{"formula": "Ga3B2As5", "sg": "Imm2", "xc": "LDA", "heat of formation [eV per atom]": -0.11}
{"formula": "tetragonal Ag2 Ge1 Ni1 S4", "sg": "I-4, #82", "xc": "TM", "remark": "doubtful: it includes the strain energy of another functional's geometry", "heat of formation [eV per atom]": -0.18}